DFT results

evGW0@PBEsol run on CSe (space group Pnma), at 0.5 GPa finished: onset of strong absorption (10 per μm) = 5.379 eV, extinction coefficient at 589 nm = 0.000
HSE06 run on triclinic B2Al3InN6 (space group P1) finished: onset of strong absorption (10 per μm) = 4.912 eV, reflectance at 589 nm = 15.24 %, refractive index at 589 nm = 2.281, extinction coefficient at 589 nm = 0.000, refractive index at 193 nm = 2.761, extinction coefficient at 193 nm = 0.698
HSE06 run on PbMg2Cl6 (space group P-31m), +1.12% shear strain between [1-100] and [11-20] finished: onset of strong absorption (10 per μm) = 5.350 eV, reflectance at 589 nm = 8.815 %, refractive index at 589 nm = 1.845, extinction coefficient at 589 nm = 0.000, refractive index at 193 nm = 2.337, extinction coefficient at 193 nm = 0.645
rMS-RPBEl run on monoclinic gold(III) chloride (space group P2_1/c), +2.25% biaxial strain in the (001) plane finished: onset of strong absorption (10 per μm) = 2.001 eV, reflectance at 589 nm = 26.06 %, refractive index at 589 nm = 2.877, extinction coefficient at 589 nm = 0.730, refractive index at 193 nm = 1.607, extinction coefficient at 193 nm = 0.452
r²SCAN+rVV10 run on trigonal HfPtS3Te (space group P3m1), +4.5% uniaxial strain along [0001], other dimensions held finished: onset of strong absorption (10 per μm) = 1.480 eV, reflectance at 589 nm = 35.60 %, refractive index at 589 nm = 3.399, extinction coefficient at 589 nm = 1.327, refractive index at 193 nm = 2.347, extinction coefficient at 193 nm = 1.975
r2SCAN run on monoclinic Zn2Hg2Se3S (space group Pm) finished: onset of strong absorption (10 per μm) = 2.075 eV, reflectance at 589 nm = 27.10 %, refractive index at 589 nm = 3.084, extinction coefficient at 589 nm = 0.494, refractive index at 193 nm = 1.944, extinction coefficient at 193 nm = 1.732
r2SCAN run on HfZr3O8 (space group I-42m) finished: onset of strong absorption (10 per μm) = 5.041 eV, reflectance at 589 nm = 15.21 %, refractive index at 589 nm = 2.279, extinction coefficient at 589 nm = 0.000, refractive index at 193 nm = 2.963, extinction coefficient at 193 nm = 0.976
HSE06 run on monoclinic lead magnesium tungstate (space group P2_1/c) finished: onset of strong absorption (10 per μm) = 4.032 eV, reflectance at 589 nm = 18.98 %, refractive index at 589 nm = 2.544, extinction coefficient at 589 nm = 0.000, refractive index at 193 nm = 2.221, extinction coefficient at 193 nm = 1.406
B1WC run on Ba3ZnSe4 (space group R-3c) finished: onset of strong absorption (10 per μm) = 3.525 eV, reflectance at 589 nm = 16.45 %, refractive index at 589 nm = 2.365, extinction coefficient at 589 nm = 0.000, refractive index at 193 nm = 2.413, extinction coefficient at 193 nm = 1.846
LAK run on orthorhombic Mg2AsN3 (space group Cmc2_1), +2.25% shear strain between [100] and [001] finished: onset of strong absorption (10 per μm) = 5.006 eV, reflectance at 589 nm = 12.55 %, refractive index at 589 nm = 2.097, extinction coefficient at 589 nm = 0.000, refractive index at 193 nm = 2.522, extinction coefficient at 193 nm = 0.783
mBJ run on monoclinic CaMg3Ge8O20 (space group Pm) finished: onset of strong absorption (10 per μm) = 6.319 eV, reflectance at 589 nm = 7.193 %, refractive index at 589 nm = 1.733, extinction coefficient at 589 nm = 0.000, refractive index at 193 nm = 2.020, extinction coefficient at 193 nm = 0.169
PBE0 run on Mg2FeH6 (space group Fm-3m) finished: onset of strong absorption (10 per μm) = 5.820 eV, reflectance at 589 nm = 12.05 %, refractive index at 589 nm = 2.063, extinction coefficient at 589 nm = 0.000, refractive index at 193 nm = 2.505, extinction coefficient at 193 nm = 0.082
r2SCAN run on tetragonal silver aluminum selenide (space group P-4m2), +1.5% biaxial strain in the (001) plane finished: onset of strong absorption (10 per μm) = 3.152 eV, reflectance at 589 nm = 21.22 %, refractive index at 589 nm = 2.699, extinction coefficient at 589 nm = 0.146, refractive index at 193 nm = 2.321, extinction coefficient at 193 nm = 1.879 [measured: unstrained AgAlSe2 (chalcopyrite, I-42d): refractive index 2.47]
PBEsol run on rhombohedral Sc3InO6 (space group R3), on the lattice of Sc3VO6 finished: onset of strong absorption (10 per μm) = 4.763 eV, reflectance at 589 nm = 14.93 %, refractive index at 589 nm = 2.259, extinction coefficient at 589 nm = 0.000, refractive index at 193 nm = 2.527, extinction coefficient at 193 nm = 1.337
PBEsol run on cubic BeHg3S4 (space group P-43m), at 0.5 GPa finished: onset of strong absorption (10 per μm) = 2.077 eV, reflectance at 589 nm = 30.65 %, refractive index at 589 nm = 3.404, extinction coefficient at 589 nm = 0.487, refractive index at 193 nm = 2.155, extinction coefficient at 193 nm = 1.552
r²SCAN+D3(BJ) run on monoclinic bismuth selenoiodide (space group P2_1/m) finished: onset of strong absorption (10 per μm) = 2.448 eV, reflectance at 589 nm = 34.16 %, refractive index at 589 nm = 3.808, extinction coefficient at 589 nm = 0.134, refractive index at 193 nm = 0.657, extinction coefficient at 193 nm = 1.407